Calculated properties

Q: What does r2SCAN give for rhombohedral La6O26Sr21 (R3m, no. 160) (remark: the magnetic order is undecided)?
A: The largest atomic moment is 0.16 μB, the magnetisation is 0.00 T, the size of the spin polarisation at Fermi level is 0.00 % and the lead of parallel spins over the best other order is -2 meV per magnetic atom.

Q: What does r2SCAN give for Re7Mn2Cu (P-6m2)?
A: The largest atomic moment is 3.70 μB, the magnetisation is 0.00 T, the size of the spin polarisation at Fermi level is 0.00 % and the lead of parallel spins over the best other order is -131 meV per magnetic atom.

Q: What does r2SCAN give for tetragonal F4Gd4LaO8Te2Y3 (P4mm, no. 99)?
A: The largest atomic moment is 6.86 μB and the lead of parallel spins over the best other order is -2 meV per magnetic atom.

Q: What does SCAN give for trigonal Ba2KMo2O9V (P-3m1, no. 164)?
A: The largest atomic moment is 1.45 μB, the magnetisation is 0.00 T, the size of the spin polarisation at Fermi level is 0.00 % and the lead of parallel spins over the best other order is -22 meV per magnetic atom.